Calculated properties

r2SCAN gives Ni₂₇Si₂₆V (Pm3̄m) a mean atomic volume of 11.0 Å³/atom.
r2SCAN gives Cu₂SnY₂ (P4/mbm) a shear modulus of 37 GPa and a Young modulus of 96 GPa.
HSE06+D3 gives lithium borocarbide (P6₃/mmc) a formation enthalpy of -0.49 eV atom⁻¹.
r2SCAN gives In₃Li₂O₈Sb (P4₃32) a mean atomic volume of 12.8 Å³/atom.